[DFT-LDA] titanium vanadium molybdenum nitride (TiVMoN₃) in P3m1: electronic density of states near the Fermi level (within about 0.2 eV) = 0.492 states/eV per atom
[DFT-LDA] monoclinic barium bismuthate in C2/m: electronic density of states near the Fermi level (within about 0.2 eV) = 0.094 states/eV per atom
[HSE06 hybrid DFT] intermetallic Nb₄Mo₃Co₂ in P3̄m1: electronic density of states near the Fermi level (within about 0.2 eV) = 0.626 states/eV per atom, spin polarization ratio near the Fermi energy = 36.12 %, maximum spin magnetic moment on a single atom = 1.971 μB
[HSE06 hybrid DFT] Ge₂Si₅C in P3m1, at 6 GPa: electronic density of states near the Fermi level (within about 0.2 eV) = 0.055 states/eV per atom
[SCAN] tin germanide (Sn₃Ge₅) in P4̄3m: electronic density of states near the Fermi level (within about 0.2 eV) = 0.051 states/eV per atom
[DFT (PBEsol)] V₄C₂InSn in P6̄m2, in the unit cell of V₄C₂SnGe: electronic density of states near the Fermi level (within about 0.2 eV) = 0.647 states/eV per atom, Voigt–Reuss–Hill shear modulus = 103.6 GPa, VRH-averaged elastic modulus E = 265.8 GPa, stiffness matrix element C11 = 297.1 GPa, stiffness matrix element C12 = 89.55 GPa, stiffness matrix element C13 = 199.4 GPa
[BEEF-vdW] MoCo₃SiGe₃ in P1, at 2.5 GPa: electronic density of states near the Fermi level (within about 0.2 eV) = 0.855 states/eV per atom
[SOGGA] TaWMo₄RuIr in Pmm2: electronic density of states near the Fermi level (within about 0.2 eV) = 1.095 states/eV per atom
[vdW-DF-cx] Mo3Rh4Ni in Cmm2: electronic density of states near the Fermi level (within about 0.2 eV) = 1.008 states/eV per atom
[r2SCAN meta-GGA] intermetallic Ni₂InBi₃ in Amm2, in the unit cell of Ag₂InBi₃: electronic density of states near the Fermi level (within about 0.2 eV) = 0.748 states/eV per atom
[MGGAC] Fe₂CrCSn in P4/mmm, (001) in-plane biaxial strain of +1%: electronic density of states near the Fermi level (within about 0.2 eV) = 0.713 states/eV per atom, spin polarization ratio near the Fermi energy = -42.50 %, maximum spin magnetic moment on a single atom = 2.116 μB
[PBEsol+SOC] ScRu₂GeSi in I4mm: electronic density of states near the Fermi level (within about 0.2 eV) = 0.593 states/eV per atom
[r2SCAN meta-GGA] intermetallic Nb₅WCo₄ in P4/mmm: electronic density of states near the Fermi level (within about 0.2 eV) = 1.044 states/eV per atom, Voigt–Reuss–Hill shear modulus = 43.87 GPa, VRH-averaged elastic modulus E = 123.5 GPa, stiffness matrix element C11 = 275.8 GPa, stiffness matrix element C12 = 241.4 GPa, stiffness matrix element C13 = 154.9 GPa
[WC] CoPt2Pd in P4/mmm: electronic density of states near the Fermi level (within about 0.2 eV) = 1.092 states/eV per atom, Fermi velocity averaged over the Fermi surface = 3.796 10⁵ m/s, spin polarization ratio near the Fermi energy = -25.40 %, maximum spin magnetic moment on a single atom = 1.975 μB, μ_orb of the most magnetic element = 0.061 μB
[DFT (PBEsol)] hcp ruthenium in P6₃/mmc: electronic density of states near the Fermi level (within about 0.2 eV) = 0.789 states/eV per atom, Voigt–Reuss–Hill shear modulus = 216.0 GPa, VRH-averaged elastic modulus E = 537.5 GPa, energy relative to fcc = -114.8 meV atom⁻¹, VRH Poisson's ratio = 0.244, isotropic aggregate V_P = 7.117 km s⁻¹; vs experimental value: shear modulus = 176 GPa, Young's modulus = 414 GPa (hcp, 293 K, static), Poisson's ratio = 0.25 (hcp, 298 K, annealed), longitudinal speed of sound = 6530 m/s (hcp, 293 K)
[DFT (PBEsol)] intermetallic Sc₅CoGa₄ in P4/mmm: electronic density of states near the Fermi level (within about 0.2 eV) = 0.437 states/eV per atom, spin polarization ratio near the Fermi energy = 2.24 %, maximum spin magnetic moment on a single atom = 0.784 μB, E_MCA (positive: easy axis, negative: easy plane) = 0.000 meV atom⁻¹, magnetocrystalline anisotropy energy per unit volume (positive values favor an easy axis) = 0.002 MJ/m³, μ_orb of the most magnetic element = 0.038 μB